Simulation summary

TiSiC$_2$ in P3m1, trigonal | PBEsol | Θ$_D$ (elastic) 685.0 K
AlRu$_2$Mo in P4/mmm, tetragonal | PBEsol | Θ$_D$ (elastic) 454.7 K
MgGeN$_2$ in P3m1, trigonal, +3% isotropic strain within the (0001) plane | PBEsol | Θ$_D$ (elastic) 570.3 K
PtAg in P4/mmm | r²SCAN | Θ$_D$ (elastic) 224.9 K
Al$_2$GaP$_2$Sb in I$\bar{4}$m2, tetragonal | PBEsol | Θ$_D$ (elastic) 379.6 K
Al$_2$RhIr in P4/mmm, tetragonal, superlattice with a 1 + 1 repeat | PBEsol | Θ$_D$ (elastic) 436.8 K
cubic TaKO$_3$ | PBEsol | Θ$_D$ (elastic) 606.5 K; vs experimental value: Debye temperature 594 K (cubic perovskite, from elastic constants, low-temperature limit)
D022 Ni$_3$V | PBEsol | Θ$_D$ (elastic) 541.2 K
AuCuSn2 in P-3m1 | revPBE | Θ$_D$ (elastic) 185.7 K
zinc-blende CdSe in F-43m | PET-OMAD-S (machine-learned potential) | Θ$_D$ (elastic) 178.2 K; vs experimental value: CdSe (P63mc): Debye temperature 180 K
γ-AlTi in P4/mmm, tetragonal | r²SCAN | Θ$_D$ (elastic) 589.8 K
KScTe2 in R-3m | LDA | Θ$_D$ (elastic) 234.7 K